DFT results

[r²SCAN] rhombohedral V₃IrGeSi₃ (No. 146), on the lattice of Co3IrGeSi3 (remark: without LO-TO splitting): top optical phonon = 538 cm⁻¹
[r²SCAN] BeZn2STe2 (P63mc), -1.5% biaxial strain in the (11-20) plane (remark: without LO-TO splitting): top optical phonon = 594 cm⁻¹